Simulation summary

GePt6Y2 [C2/m] by r²SCAN -> states at Fermi level with spin-orbit coupling 0.36 per eV per atom
Ba7BiSb2O2 [I4/mmm] by r2SCAN+rVV10 -> states at Fermi level with spin-orbit coupling 0.38 per eV per atom
BiLa6Sn [P4/mmm] by r²SCAN -> states at Fermi level with spin-orbit coupling 1.30 per eV per atom
Ag4F10Pu [I4/m] by r²SCAN -> states at Fermi level with spin-orbit coupling 0.66 per eV per atom
LaAgAu2Al2 [P-3m1] by r²SCAN -> states at Fermi level with spin-orbit coupling 0.46 per eV per atom
Hf2CrGe2 [P4/mbm] by r²SCAN -> states at Fermi level with spin-orbit coupling 0.62 per eV per atom
CuNbPt2 [I4/mmm] by r²SCAN -> states at Fermi level with spin-orbit coupling 0.39 per eV per atom, cohesive energy with spin-orbit coupling 5.70 eV/atom
Sc4Sb2AsSe [P2/m] by r²SCAN -> states at Fermi level with spin-orbit coupling 0.28 per eV per atom
HfRh6Sc5 [Cmmm] by r²SCAN -> states at Fermi level with spin-orbit coupling 0.49 per eV per atom, cohesive energy with spin-orbit coupling 5.85 eV/atom
InSe6Ta3 [P63/mcm] by r2SCAN+rVV10 -> states at Fermi level with spin-orbit coupling 0.52 per eV per atom
Pt3Sr2 [Immm] by r²SCAN -> states at Fermi level with spin-orbit coupling 0.30 per eV per atom
BaCdHSb [P4/nmm] by r2SCAN+rVV10 -> states at Fermi level with spin-orbit coupling 0.004 per eV per atom
AsTa3 [C2/c] by r²SCAN -> states at Fermi level with spin-orbit coupling 0.46 per eV per atom
GaIrNi3 [P21/c] by r²SCAN -> states at Fermi level with spin-orbit coupling 0.82 per eV per atom
Au2Br7Cs3 [I4/mmm] by r2SCAN+rVV10 -> states at Fermi level with spin-orbit coupling 0.13 per eV per atom
LaNb2Os2 [I4/mmm] by r²SCAN -> states at Fermi level with spin-orbit coupling 0.62 per eV per atom, cohesive energy with spin-orbit coupling 6.70 eV/atom
Bi2In6Sn [C2/m] by r2SCAN+rVV10 -> states at Fermi level with spin-orbit coupling 0.46 per eV per atom
La2Pd3GaSn4 [P-4m2] by r²SCAN -> states at Fermi level with spin-orbit coupling 0.38 per eV per atom
Au6MnPt2 [C2/m] by r²SCAN -> states at Fermi level with spin-orbit coupling 0.30 per eV per atom
CNSn2V4 [P-3m1] by r²SCAN -> states at Fermi level with spin-orbit coupling 0.53 per eV per atom
Ag2Ca8Pt [C2/m] by r²SCAN -> states at Fermi level with spin-orbit coupling 0.82 per eV per atom
Ga2LaPdPt [P4/nmm] by r²SCAN -> states at Fermi level with spin-orbit coupling 0.58 per eV per atom
InPt2Sc [Cmcm] by r²SCAN -> states at Fermi level with spin-orbit coupling 0.48 per eV per atom
PRh2SnSr [P4/nmm] by r²SCAN -> states at Fermi level with spin-orbit coupling 0.61 per eV per atom
ScTe2 [Cmcm] by r2SCAN+rVV10 -> states at Fermi level with spin-orbit coupling 0.22 per eV per atom
SrIrAl2 [Cmcm] by r²SCAN -> states at Fermi level with spin-orbit coupling 0.40 per eV per atom
Ag2Ga10Sn [Fmmm] by r²SCAN -> states at Fermi level with spin-orbit coupling 0.34 per eV per atom
Au2Rh2Zn3 [R-3m] by r²SCAN -> states at Fermi level with spin-orbit coupling 0.24 per eV per atom
As3Bi [R-3m] by r2SCAN+rVV10 -> states at Fermi level with spin-orbit coupling 0.11 per eV per atom
CuIr2La4 [C2/m] by r²SCAN -> states at Fermi level with spin-orbit coupling 0.75 per eV per atom, cohesive energy with spin-orbit coupling 5.14 eV/atom
GaLaNiRhSb [P4/nmm] by r²SCAN -> states at Fermi level with spin-orbit coupling 0.60 per eV per atom
LaNiSb [P63/mmc] by r²SCAN -> states at Fermi level with spin-orbit coupling 0.34 per eV per atom